First-principles data

formula	space group	case	theory	remark	result
sinoite (Si2N2O)	-	complex of an O antisite on the N site and a N monovacancy, charge +1, spin 1/2, about C1 symmetry, nucleus: Si with 1 O at 1.63 Å and 1 N at 1.74 Å, 2.56 Å from the atom with the most spin	DD-PBE0 on HSE06 geometries	this charge is never the stable one	site spin magnetisation (Voronoi-cell integration) 0.228 electrons
m-HfO2	-	complex of substitutional Al on the Hf site and an O monovacancy, charge 0, spin 1/2, on the O site with 3 Hf at a mean 2.08 Å, about C1 symmetry, nucleus: Hf with 6 O at 2.03 to 2.22 Å, with the most spin	PBEsol on HSE06 geometries	-	site spin magnetisation (Voronoi-cell integration) 0.299 electrons
C	Fd-3m, no. 227	NV center, charge -1, spin 1, about C3v symmetry, nucleus: C with 4 C at 1.49 to 1.55 Å, 1.49 Å from the atom with the most spin, mean of 3 alike	r2SCAN on HSE06 geometries	-	site spin magnetisation (Voronoi-cell integration) -0.009 electrons
4H-SiC	-	complex of a Si monovacancy and an O interstitial defect, 4H polytype, charge +1, spin 1/2, on the hexagonal site of Si, about Cs symmetry, nucleus: Si with 4 C at 1.87 to 1.90 Å, 4.57 Å from the atom with the most spin, mean of 2 alike	DD-PBE0 on HSE06 geometries	a lower, rearranged state exists	site spin magnetisation (Voronoi-cell integration) 0.007 electrons
diamond cubic Si	-	Ti interstitial defect, charge +2, spin 1, about C3v symmetry, nucleus: Si with 4 Si at 2.34 to 2.42 Å and 1 Ti at 2.51 Å, 2.51 Å from the atom with the most spin	r2SCAN on HSE06 geometries	-	site spin magnetisation (Voronoi-cell integration) 0.056 electrons
alpha-quartz SiO2	-	Cu interstitial defect, charge 0, spin 1/2, about C2 symmetry, nucleus: Si with 4 O at 1.64 to 1.71 Å and 1 Cu at 2.33 Å, 2.33 Å from the atom with the most spin	r2SCAN on HSE06 geometries	this charge is never the stable one	site spin magnetisation (Voronoi-cell integration) 0.176 electrons
monoclinic ZrO2	P21/c, no. 14	O monovacancy, charge +1, spin 1/2, on the O site with 3 Zr at a mean 2.09 Å, about C1 symmetry, nucleus: Zr with 6 O at 2.04 to 2.26 Å, 3.47 Å from the atom with the most spin	DD-PBE0 on HSE06 geometries	-	site spin magnetisation (Voronoi-cell integration) 0.202 electrons
zinc-blende GaP	-	P monovacancy, charge -2, spin 1/2, about C2 symmetry, nucleus: Ga with 4 P at 2.37 to 2.39 Å, 4.26 Å from the atom with the most spin, mean of 2 alike	r2SCAN on HSE06 geometries	this charge is never the stable one	site spin magnetisation (Voronoi-cell integration) 0.028 electrons
InGaZnO4	P2/m, no. 10	complex of substitutional W on the In site and an In monovacancy, Ga and Zn ordered in rows, charge +1, spin 1/2, on the In site with 6 O at a mean 2.19 Å and the In site with 6 O at a mean 2.19 Å, about C1 symmetry, nucleus: In with 6 O at 2.14 to 2.22 Å, 5.06 Å from the atom with the most spin	DD-PBE0 on HSE06 geometries	-	site spin magnetisation (Voronoi-cell integration) 0.000 electrons
cubic Y2O3	Ia-3, no. 206	O self-interstitial, charge -1, spin 1/2, about C1 symmetry, nucleus: Y with 7 O at 2.29 to 2.40 Å, 2.36 Å from the atom with the most spin	DD-PBE0 on HSE06 geometries	this charge is never the stable one	site spin magnetisation (Voronoi-cell integration) -0.003 electrons
β-Si3N4	P63/m	S on N's site, charge -2, spin 1/2, on the N site with 3 Si at a mean 1.74 Å, about C1 symmetry, nucleus: Si with 4 N at 1.70 to 1.75 Å, 5.49 Å from the atom with the most spin	PBEsol on HSE06 geometries	this charge is never the stable one	site spin magnetisation (Voronoi-cell integration) 0.006 electrons
rutile SnO2	P42/mnm, no. 136	complex of substitutional Al on the Sn site and an O monovacancy, charge +2, spin 1/2, about Cs symmetry, nucleus: Sn with 6 O at 2.02 to 2.26 Å, 2.26 Å from the atom with the most spin	PBEsol on HSE06 geometries	-	site spin magnetisation (Voronoi-cell integration) -0.005 electrons
w-AlN	-	complex of substitutional B on the Al site and an Al monovacancy, charge 0, spin 3/2, about C1 symmetry, nucleus: Al with 4 N at 1.86 to 1.91 Å, 5.28 Å from the atom with the most spin	HSE	-	site spin magnetisation (Voronoi-cell integration) -0.002 electrons; s-projected spin magnetization within the atom's PAW sphere -0.003 electrons; p contribution to the site's PAW-sphere spin magnetisation -0.004 electrons; integrated d spin density inside the atomic PAW sphere 0.004 electrons
rutile (TiO2)	-	O monovacancy, charge 0, spin 1, about C1 symmetry, nucleus: O with 3 Ti at 1.87 to 2.03 Å, 2.03 Å from the atom with the most spin, the lower in isotropic coupling's size of 2 such	r2SCAN on HSE06 geometries	-	site spin magnetisation (Voronoi-cell integration) 0.009 electrons
ordered Hf0.5Zr0.5O2	Pc, no. 7	substitutional La on the Zr site, polar orthorhombic phase, Hf and Zr in alternate (001) planes, charge +1, spin 1, about C1 symmetry, nucleus: Hf with 7 O at 2.02 to 2.31 Å, 5.14 Å from the atom with the most spin	r2SCAN on HSE06 geometries	a lower, rearranged state exists; the defect's images may have set the spin's place	site spin magnetisation (Voronoi-cell integration) -0.011 electrons
zinc-blende Si0.5Ge0.5	-	germanium–silicon divacancy, an ordered alloy, charge +1, spin 1/2, about Cs symmetry, nucleus: Ge with 3 Si at 2.38 to 2.40 Å, 6.11 Å from the atom with the most spin	HSE	-	site spin magnetisation (Voronoi-cell integration) 0.206 electrons; s-projected spin magnetization within the atom's PAW sphere 0.016 electrons; p contribution to the site's PAW-sphere spin magnetisation 0.091 electrons; integrated d spin density inside the atomic PAW sphere -0.001 electrons